First-principles data

## FeSCl7 (P1)
TPSSh results
largest local magnetic moment (spin contribution): 3.871 μB

## HgS (Pnma)
v2-sregTM results
remark: doubtful
average electron effective mass: 0.65 m_0
lab value: HgS (zinc blende, F-43m): electron mass 0.05 m_e

## CsCl-type AlIr, ε_[001] = +1.5%, uniaxial
WC results
E_strain: 1.775 meV/atom
applied uniaxial stress (σ > 0 for tension): 1.551 GPa

## AlGaFe (I4mm), P = 8 GPa
WC results
computed Eg: 0.00 eV

## AlAuPtSc (F-43m)
r²SCAN results
formation enthalpy: -0.95 eV per atom

## Ni2SrSi2 (I4/mmm)
HSE06 results
DOS within ~0.2 eV of EF: 0.412 states/eV per atom

## PtHfS4 (P1), P = 3 GPa
PET-MAD-S 1.6+D3(BJ) (machine-learned potential) results
remark: doubtful
volume per atom: 19.3 Å^3/atom

## MgS (F-43m)
r²SCAN results
mean electronic dielectric constant ε∞: 3.761
n∞ (orientational average): 1.939
birefringence Δn (ne − no): 0.000
lab value: MgS (B1, Fm-3m): refractive index 2.271 (at 589 nm); MgS (rock salt, Fm-3m): electronic permittivity 5.1

## As2Se3, sheet, +2.4% biaxial strain in its plane
LDA results
ionization energy: 5.52 eV

## CoFeVTi (F-43m), ε_biax = -0.8% in the (001) plane
r²SCAN results
total magnetic moment per atom: 0.44 μ_B/atom

## Cu5Ni4 (I4/mmm)
EAM (force field) results
remark: without LO-TO splitting
highest-frequency Γ mode without LO–TO splitting: 265 cm^-1

## SnC2N2Se2 (P-1), P = 3 GPa
evGW0@r²SCAN results
computed lowest direct bandgap: 3.398 eV